Computed values

Task: estimate the N12 result for CaZnSSe (P-4m2).
Answer: volume 26 Å³ per atom

Q: What does PET-OMat-S+D3(BJ) (machine-learned potential) give for CuPt-ordered InGaP₂ (R3m) (+3% (101̄0) biaxial strain)?
A: The volume is 24 Å³ per atom.